{"compound": "ordered Mg0.25Cd0.75Te", "space_group": "P-43m", "system": "substitutional Bi impurity at the Te site", "method": "the study of a defect (r2SCAN+rVV10, along one configuration coordinate)", "defect emission linewidth (FWHM) at T = 300 K [eV]": 0.30, "Huang-Rhys factor of the defect": 17.0}
{"compound": "AgMg2InTe4", "space_group": "I-42m", "system": "substitutional Co impurity at the In site", "method": "the study of a defect (r2SCAN+rVV10, along one configuration coordinate)", "defect emission linewidth (FWHM) at T = 300 K [eV]": 0.19}
{"compound": "wurtzite ZnO", "space_group": "P63mc", "system": "Cu on Zn's site", "method": "the study of a defect (r2SCAN, along one configuration coordinate)", "defect emission linewidth (FWHM) at T = 300 K [eV]": 0.39, "Huang-Rhys factor of the defect": 6.2}
{"compound": "M'-YTaO4", "space_group": "P2/c", "system": "Th on Ta's site", "method": "the study of a defect (r2SCAN, along one configuration coordinate)", "defect emission linewidth (FWHM) at T = 300 K [eV]": 0.52, "Huang-Rhys factor of the defect": 9.9}
{"compound": "MgC20N2F28", "space_group": "P-1", "system": "Na on Mg's site", "method": "the study of a defect (r2SCAN+rVV10, along one configuration coordinate)", "defect emission linewidth (FWHM) at T = 300 K [eV]": 0.45, "Huang-Rhys factor of the defect": 3.7}
{"compound": "8H-SiC", "space_group": "P63mc", "system": "V on Si's site", "method": "the study of a defect (r2SCAN, along one configuration coordinate)", "defect emission linewidth (FWHM) at T = 300 K [eV]": 0.41, "Huang-Rhys factor of the defect": 3.1}
{"compound": "Mg2Si2As3P", "space_group": "C2", "system": "substitutional Cu impurity at the Mg site", "method": "the study of a defect (r2SCAN, along one configuration coordinate)", "defect emission linewidth (FWHM) at T = 300 K [eV]": 0.17}
{"compound": "realgar (tetraarsenic tetrasulfide)", "system": "substitutional Sn impurity at the As site", "method": "the study of a defect (r2SCAN+rVV10, along one configuration coordinate)", "defect emission linewidth (FWHM) at T = 300 K [eV]": 0.23, "Huang-Rhys factor of the defect": 9.3}
{"compound": "aluminum nitride (AlN)", "system": "substitutional Mn impurity at the Al site", "method": "the study of a defect (r2SCAN, along one configuration coordinate)", "defect emission linewidth (FWHM) at T = 300 K [eV]": 0.63, "Huang-Rhys factor of the defect": 9.1}
{"compound": "Ge4Se9", "space_group": "Pca2_1", "system": "substitutional As impurity at the Se site", "method": "the study of a defect (r2SCAN+rVV10, along one configuration coordinate)", "defect emission linewidth (FWHM) at T = 300 K [eV]": 0.29, "Huang-Rhys factor of the defect": 9.1}
{"compound": "Be2SnSiAs4", "space_group": "I-4", "system": "substitutional Sb impurity at the Sn site", "method": "the study of a defect (r2SCAN, along one configuration coordinate)", "defect emission linewidth (FWHM) at T = 300 K [eV]": 0.16}
{"compound": "Cu2ZnSiTe3S", "space_group": "Cm", "system": "substitutional Mn impurity at the Si site", "method": "the study of a defect (r2SCAN, along one configuration coordinate)", "defect emission linewidth (FWHM) at T = 300 K [eV]": 0.13}
{"compound": "Li4TaNb3O12", "space_group": "R3", "system": "substitutional vanadium impurity at the Ta site", "method": "the study of a defect (r2SCAN, along one configuration coordinate)", "defect emission linewidth (FWHM) at T = 300 K [eV]": 0.72, "Huang-Rhys factor of the defect": 14.8}
{"compound": "CuAu-I ordered InGaAs2", "space_group": "P-4m2", "system": "Fe on In's site", "method": "the study of a defect (r2SCAN+rVV10, along one configuration coordinate)", "defect emission linewidth (FWHM) at T = 300 K [eV]": 0.14}
{"compound": "hafnium carbodiimide (Hf(CN2)2)", "space_group": "Pbcn", "system": "substitutional Mn impurity at the Hf site", "method": "the study of a defect (r2SCAN, along one configuration coordinate)", "defect emission linewidth (FWHM) at T = 300 K [eV]": 0.55, "Huang-Rhys factor of the defect": 10.7}
{"compound": "Ag2MgSiTe4", "space_group": "I-42m", "system": "substitutional Co impurity at the Si site", "method": "the study of a defect (r2SCAN+rVV10, along one configuration coordinate)", "defect emission linewidth (FWHM) at T = 300 K [eV]": 0.14}